formula & symmetry & system & theory & remark & reduction of the lattice thermal conductivity at 300 K [%] & added thermal resistivity at 300 K [m K/kW] \\
\hline
4H-SiC & P6$_{3}$mc & Pd incorporated on the C sublattice (Pd$_\text{C}$), 4H structure, h site of the C sublattice, defect charge +2, 1 × 10^20 defects per cm³, scattering by free carriers omitted, mean over directions & r2SCAN + T-matrix and Boltzmann transport & this method missed its lab check on dopants that give free carriers; the defect's scattering is probably a little low & 64 & 4.1 \\